Computed values

Crystal & Space group & System & Functional & Remark & Result \\
\hline
YFe6Ga6 & Immm & neutral Fe vacancy (site 1 of 2), 26-atom cell & r²SCAN & - & DOS within ~0.4 eV of E$_{F}$ 0.540 states/eV per atom; spin polarisation near the Fermi level -16.57 %; net spin magnetization integrated over the cell 25.04 μ_B; maximum local spin moment 2.598 μ_B \\
(11$\bar{2}$0) SrBaNCl surface & R3m & 3.9 Å film & optB88-vdW & doubtful: it includes the strain energy of another functional's geometry & γ$_{surf}$ 0.55 J m⁻² \\
Cd$_{5}$Pb$_{3}$S$_{6}$Te$_{2}$ & Cm & V$_\text{Cd}^{0}$ (site 4 of 5), 32-atom cell, from the pure elements & MACE-MPA-0 (machine-learned potential) & - & E$_{form}$ 1.42 eV \\
K2PdF4 & P4/mmm & neutral K vacancy, 28-atom cell, from the pure elements & GGA-PBEsol & - & E$_{form}$ 4.27 eV \\
(110) AlGaNAs surface & P222$_{1}$ & 10.7 Å film & r2SCAN+rVV10 & - & γ$_{surf}$ 0.55 J m⁻² \\
PdPt$_{3}$Zr$_{2}$Si$_{4}$ & P$\bar{4}$m2 & Si$_\text{i}^{0}$, 40-atom cell, from the pure elements & vdW-DF3-opt2 & doubtful: it includes the strain energy of another functional's geometry & E$_{form}$ 3.04 eV \\
B2 CoFe & Pm-3m & Ag substituting for Fe, 1 in 16 & r²SCAN & - & DOS within ~0.4 eV of E$_{F}$ 0.318 states/eV per atom; spin polarisation near the Fermi level -12.66 %; net spin magnetization integrated over the cell 72.41 μ_B; maximum local spin moment 3.082 μ_B \\
In5P2Sb3 & - & (010) film, about 9 Å thick (on the ordered crystal's own axes), with Al for the outermost In & GGA-PBEsol & - & mean NN distance 2.704 Å; thickness excluding van der Waals radii 5.915 Å; substituent–host NN distance in the slab 2.475 Å \\
(100) ordered Sn$_{0.25}$Ge$_{0.75}$ surface & C2 & 16.7 Å film, hydrogen-capped & BEEF-vdW & - & electron affinity 4.29 eV \\
Rh$_{6}$B$_{2}$Sn$_{3}$Bi$_{2}$ & P$\bar{6}$2m & Fe$_\text{Rh}$, 1 in 12 & LDA & doubtful: it includes the strain energy of another functional's geometry & substitution energy E$_{sub}$ 0.95 eV \\
(100) ScYSb surface & P4/nmm & 4.3 Å film & HSE03 & - & calculated bandgap 0.00 eV \\
(110) Cu$_{4}$As surface & I4/m & 4.1 Å film & N12 & - & workfunction 3.86 eV \\
Zn$_{5}$Cd$_{3}$S$_{5}$Se$_{3}$ & Cm & - & MS-PBEl & - & calculated max. energy gap near E$_{F}$ 1.594 eV; calculated highest occupied to lowest unoccupied eigenvalue gap 1.594 eV \\
(101) BiAgF$_{4}$ surface & P4/mmm & 13.0 Å film & PET-MAD-S 1.6 (machine-learned potential) & - & γ$_{surf}$ 0.35 J m⁻² \\
Zn$_{3}$Cd$_{2}$Se$_{2}$Te$_{3}$ & Cm & P$_\text{Se}$ (next to 2 Cd and 2 Zn), 1 in 6 & HSE & - & calculated max. energy gap near E$_{F}$ 1.751 eV; calculated highest occupied to lowest unoccupied eigenvalue gap 0.000 eV \\
Ga$_{2}$Mg & Fd$\bar{3}$m & - & LDA & - & DOS within ~0.4 eV of E$_{F}$ 0.449 states/eV per atom \\
ScAl2Si2 & P-3m1 & (0001) surface, 6.2 Å film & r²SCAN & - & calculated bandgap 0.00 eV \\
Ga$_{3}$In$_{3}$Sc$_{2}$N$_{8}$ & Cm & V$_\text{Ga}^{0}$ (site 3 of 3), 32-atom cell, from the pure elements & r²SCAN & doubtful: the cell, or its vacuum, may be too small for this result & E$_{form}$ 6.68 eV \\
Sc2InGaO6 & R-3 & - & GGA-PBEsol & - & calculated bandgap 3.44 eV \\
Cu$_{5}$Pt$_{5}$Y$_{2}$ & Pmmm & Pt$_\text{Cu}^{0}$ (next to 3 Cu and 5 Pt), 24-atom cell & GGA-PBEsol & - & DOS within ~0.4 eV of E$_{F}$ 0.435 states/eV per atom \\
OsHBr$_{2}$Cl$_{4}$ & C2/m & - & r2SCAN+D3(BJ) & - & net spin moment 0.38 μB per atom \\
CoPtGe & - & film, in (010) orientation,, about 9 Å thick (on the ordered crystal's own axes), with Ni for the outermost Co & r²SCAN & - & DOS within ~0.2 eV of E$_{F}$ 0.571 states/eV per atom; spin polarisation near the Fermi level -23.43 %; maximum local spin moment 1.383 μ_B \\
Pb5SnS5Se & Pm & neutral Pb vacancy (site 5 of 5), 24-atom cell & HSE & - & calculated max. energy gap near E$_{F}$ 0.609 eV; calculated highest occupied to lowest unoccupied eigenvalue gap 0.000 eV \\
ZrScTe & P4/nmm & In$_\text{Sc}$, 1 in 8 & r2SCAN+SOC & doubtful: it includes the strain energy of another functional's geometry & substitution energy E$_{sub}$ 2.58 eV \\
Ni$_{4}$Pt$_{7}$ & P$\bar{1}$ & - & GGA-PBEsol & without LO-TO splitting & ω$_{max}$(Γ) 222 cm^-1 \\
ordered GaP$_{0.75}$Sb$_{0.25}$ & P1 & Si$_\text{Sb}$, 1 in 4 & r²SCAN & - & unit-cell parameter a 3.893 Å; unit-cell edge length b 6.862 Å; unit-cell parameter c 6.895 Å; avg. dopant–NN distance (4 neighbors) 2.386 Å; change in cell volume per atom -1.936 % \\
Zr$_{4}$YN$_{4}$ & I4/m & - & GGA-PBEsol & - & DOS within ~0.4 eV of E$_{F}$ 0.340 states/eV per atom \\
BaSiTe$_{3}$ & P$\bar{1}$ & - & HSE & - & calculated minimum vertical band gap 1.946 eV \\
MgMnCo3O8 & C2 & - & r²SCAN & - & maximum local spin moment 2.813 μ_B \\
(110) InZnCaBa surface & F$\bar{4}$3m & 11.1 Å film & HSE & doubtful & DOS within ~0.2 eV of E$_{F}$ 0.549 states/eV per atom \\
ZnRuMnV & F$\bar{4}$3m & Al$_\text{Zn}$, 1 in 8 & r²SCAN & doubtful & substitution energy E$_{sub}$ -0.93 eV \\
Zr3RhN & - & (110) film, about 9 Å thick (on the ordered crystal's own axes), with Hf for the outermost Zr & MS0 & - & DOS within ~0.2 eV of E$_{F}$ 0.777 states/eV per atom \\